First-principles data

crystal	symmetry	case	method	remark	electron affinity (EA) [eV]
monoclinic MgGe2I6	C2/m, No. 12	sheet, 2 layers	rVV10	-	3.73
tetragonal GeSi2(001) slab	I4_1/amd, No. 141	12.4 Å film, hydrogen-capped	LDA	-	3.99
Ta2Co2AlSb	I-42d	(110) surface, 10.2 Å film	r2SCAN+rVV10	-	4.39
monoclinic zinc tungstate(001) slab	P2_1/c, No. 14	7.7 Å film	GGA-PBEsol	-	5.01
monoclinic Sn3GeSSe7	Cm, No. 8	sheet, 2 layers	PBEsol+D3(BJ)	doubtful	5.27
monoclinic La2MnNiO6(010) slab	-	10.8 Å film	HSE	-	3.99
monoclinic aluminum niobate(001) slab	P2/c, No. 13	9.7 Å film	GGA-PBEsol	-	4.11
tetragonal ordered Sr0.8Ca0.2O(001) slab	I4/m, No. 87	7.6 Å film	N12-SX	-	0.97
monoclinic Cd2HgSe2Te(010) slab	Cm, No. 8	4.4 Å film	HISS	-	3.49
monoclinic HfGeN2O(010) slab	Cc, No. 9	12.3 Å film	r²SCAN	-	2.66
CsCaBr3	Cmcm	(100) surface, 6.4 Å film	HSE	-	1.47
orthorhombic Al2VO5(001) slab	Cmcm, No. 63	9.6 Å film	r²SCAN	-	4.51